Simulation summary

crystal; space group; case; method; volume per atom [A^3/atom]
double perovskite LiSr2ReO6; Fm-3m; +1% uniaxial strain along [111]; PET-MAD-S 1.6 (machine-learned potential); 12